Simulation summary

When orthorhombic MgGePN in I2_12_12_1, No. 24 is calculated with HSE06 (remark: doubtful: it includes the strain energy of another functional's geometry), the energy of mixing ΔE_mix (reference states: MgGeP2 and MgGeN2, both in space group I-42d) is 215.7 meV atom⁻¹.